Computed values

1. Pt2Ni3CuAl6 (Amm2), Au substituting for Pt (next to 8 Al, 1 Cu, 1 Ni and 4 Pt), 1 in 4: r²SCAN density of states within about 0.4 eV of the Fermi level 0.291 states/eV per atom
2. SrCa3Rh2Ag2N2 (Fmmm): GGA-PBEsol density of states within about 0.4 eV of the Fermi level 0.384 states/eV per atom, shear modulus (Hill average) 41.04 GPa, Young's modulus (Hill average) 105.0 GPa, highest zone-centre vibration of the computed cell 829.0 cm⁻¹, energy of mixing from Ca2RhAgN and Sr2RhAgN in the P4/mmm structure 11.49 meV/atom, Poisson's ratio (Hill average) 0.279